[DFT-r2SCAN] GaN (space group P6_3mc), (10-10) cleavage through a layer of interstitial Cu, wurtzite, 1.51 Cu atoms/nm² (1 per 4 primitive surface cells), charge-neutral supercell, cleaved across an interlayer spacing of 1.84 Å, both faces terminated by Ga and N: decohesion stress at 0.25 Å opening without atomic relaxation = 27.5 GPa, decohesion stress at 0.45 Å opening without atomic relaxation = 30.9 GPa, decohesion stress at 0.65 Å opening without atomic relaxation = 28.4 GPa, decohesion stress at 0.9 Å opening without atomic relaxation = 22.5 GPa, decohesion stress at 1.4 Å opening without atomic relaxation = 11.9 GPa, decohesion stress at 2.2 Å opening without atomic relaxation = 3.80 GPa
[r2SCAN on HSE06 geometries] hexagonal La2O3 (space group P-3m1), Al on La's site next to a vacancy of O, charge -1, spin 1/2, on the O site with 4 La at a mean 2.39 Å, about Cs symmetry, nucleus: La with 7 O at 2.33 to 2.73 Å, 3.85 Å from the atom with the most spin, mean of 2 alike (remark: hardly checked against measurements for such a metal; the orbital term is left out, and may be large; the isotropic part lacks core polarization): isotropic part of the ¹³⁹La hyperfine tensor = 15.2 MHz, anisotropic ¹³⁹La hyperfine coupling constant b (A∥ = a + 2b) = -0.38 MHz
[HSE06 ΔSCF on r2SCAN+rVV10 geometries] a-HfO2 functionalized with OH at 6.7 groups/nm², C atom (in C6H19AlN3; bonded to 3 H and N; one of 6 alike) of reacted Al(NMe2)3 (turned into C6H19AlN3 (with H from the slab, on Hf and O)), surface coverage 0.84 nm⁻² (remark: its lab check passed, but had no case like this; one small patch, and a learned potential made the glass; other products may be lower): C 1s core ionization energy (relative to the vacuum level of the surface with no adsorbate, calibrated using one experimental peak) = 291.00 eV
[RPBE] solute Bi atom at the [1-10] symmetric tilt CSL boundary Σ19(331) in FCC Cu, 1.11 nm² per solute atom (remark: only its sign in r2SCAN was checked against measurements): Rice-Wang embrittlement energy per solute atom, signed negative for embrittlers and positive for cohesion enhancers, solute at its lowest-energy site on either fracture surface = -1.76 eV
[r2SCAN+rVV10] Si0.5Ge0.5(100)-(2×1) surface, each dimer atom capped by one Cl, etch step (*Si)GeCl3 + Cl(g) → *Si• + GeCl4(g) (Cl• breaking the last Ge-Si back bond, from the Ge side; once the site has reacted with 2 Cl2), one Ge at the site coordinated before the step to Cl at 2.17, 2.17 and 2.17 Å and Si at 2.52 Å, 1.22 nm² simulation cell (remark: this method missed its lab check on barriers; includes the strain of a crowded layer; one random arrangement of the alloy; semilocal DFT tends to lower or remove radicals' barriers; without the halogen atom's spin-orbit coupling): transition-state energy vs. reactants at infinite separation = 0.02 eV
[DFT-PBEsol] Sb substituting for Si at the coincidence interface of Si-terminated NiSi2(111) with Si-terminated 3C-SiC(111), one solute atom per 1.13 nm², matched at 9:13 surface cells, rotated by 13.9°, SiC strained by 2.9% and 2.9% (remark: the same calculation in r2SCAN missed its lab check; an idealized interface, with no sites tried inside the SiC; the conductor would break within itself first; includes a transfer of charge that parted faces wouldn't have): change in Griffith work of interfacial separation per solute atom (Rice-Wang, negative if embrittling), solute on the SiC fracture surface = -2.57 eV
[r2SCAN+rVV10] anatase polymorph of TiO2 with 3 Sb and 1 Li incorporated substitutionally at Ti sites for every 16 formula units, lowest in energy of the arrangements tried, cell shape and volume relaxed, space group C2, parent anatase cell axes with a ≤ b (remark: not checked against measurements): lattice constant a = 3.808 Å, length of lattice vector b = 3.808 Å, cell length c = 9.637 Å, V_cell/Z = 34.94 Å³
[r2SCAN molecular dynamics] (111) face of silicon with every top atom singly terminated by hydrogen and a subsequent HF loading of 1.7 nm⁻², recoil ejection of F from the surface, kick along the outward normal to the F atom, which has 1 F-Si bond to the surface and lies 0.10 Å below the highest atom, 1.15 nm² cell at 0 K, one trajectory after a recoil of 4.324 eV, the departing fragment being the kicked atoms with any ligands that hung on them, less any that have broken away (remark: may be off, as the trajectory didn't conserve energy well): maximum force holding the departing fragment back = 4.00 eV/Å, Δz of the departing fragment at the maximum restoring force = 1.24 Å